Calculated properties

## C22H14O (space group P-1)
r2SCAN+rVV10 shifted to the HSE06 gap results
refractive index at 589 nm (at 27° from c): 1.65
refractive index at 589 nm (at 57° from a): 2.09
refractive index at 589 nm (at 35° from b): 2.30

## triclinic Hf₃ZrO₈ (space group P1, no. 1)
DFT-r2SCAN results
elastic constant (C11): 410 GPa
elastic constant (C12): 132 GPa
elastic constant (C13): 146 GPa
elastic constant (C22): 402 GPa
elastic constant (C23): 110 GPa
elastic constant (C33): 380 GPa